Computed values

According to PBEsol, Ag2IrY3 in No. 164 has an electronic density of states near the Fermi level (within about 0.2 eV) of 0.672 states/eV per atom, a Voigt–Reuss–Hill shear modulus of 34.98 GPa, a Hill Young's modulus EH of 93.62 GPa, a C11 of 145.5 GPa, a C12 of 81.36 GPa and a C13 of 65.80 GPa.